First-principles data

Task: estimate the rVV10 result for AuAsTe (Pca21).
Answer: average volume per atom 27.1 Å3/atom

Task: estimate the LDA result for ScSeCl (Pmmn).
Answer: calculated band-gap energy 1.29 eV